## Zr2TaRu6In3 (Cmmm, No. 65)
AM05 results
remark: doubtful: it includes the strain energy of another functional's geometry
TaRu2In–ZrRu2In mixing energy (P4/mmm endmembers as reference): -13.80 meV atom⁻¹